Calculated properties

Task: estimate the rev-vdW-DF2 result for Ag₂PdSe₂ (space group Cmc2₁) (at the lattice parameters of Na₂PdSe₂).
Answer: calculated band gap Eg 0.0 eV

Task: estimate the MACE-MPA-0 (machine-learned potential) result for AlFe₄U (space group F-43m).
Answer: lowest q = 0 optical phonon frequency ν_opt (minus sign if imaginary) 39.91 cm^-1

Q: What does r2SCAN+rVV10 give for Al₄GaInSe₆ (space group Cm) ([010]–[001] shear strain: +3.38%)?
A: The directionally averaged hole effective mass (harmonic mean) is 1.347 mₑ.

Q: What does LAK give for AsITe (space group C2/m)?
A: The effective mass of electrons is 0.26 mₑ.

Q: What does GGA-PBEsol give for Ag₂As₂Cs₃K (space group Pm) (at the lattice parameters of Cs₃KAg₂P₂)?
A: The B0 is 25 GPa.

Q: What does PET-OMat-S (machine-learned potential) give for HfS₃Se₃Sn₂ (space group R3) (remark: doubtful: it includes the strain energy of another functional's geometry)?
A: The heat of formation is -0.7 eV atom⁻¹.

Q: What does HSE give for B₂FeIrSc (space group I-4m2)?
A: The calculated band gap Eg is 0.0 eV.

Q: What does HSE give for GaLaZn (space group P6₃mc)?
A: The average DOS within approximately ±0.2 eV of the Fermi level is 0.098 states/eV per atom.

Q: What does PET-MAD-S 1.6 (machine-learned potential) give for CaRh3Ga2 (space group P6/mmm)?
A: The elastic stiffness c44 is 71.81 GPa, the νH is 0.285, the polycrystalline longitudinal sound velocity is 5.320 km/s, the isotropic aggregate VS is 2.916 km/s and the θD^el is 375.4 K.

Task: estimate the r²SCAN result for Hf3V3GeSi2 (space group P-62m).
Answer: heat of formation -0.7 eV atom⁻¹

Q: What does HSE give for Au₃KRb₂Sb₂ (space group R-3m) (remark: doubtful: it includes the strain energy of another functional's geometry)?
A: The heat of formation is -0.5 eV atom⁻¹.

Q: What does HSE give for Al₄CoNiRu₂ (space group P4/mmm) (ordering with P4/mmm symmetry, 100% of pairs unlike)?
A: The average DOS within approximately ±0.4 eV of the Fermi level is 0.165 states/eV per atom.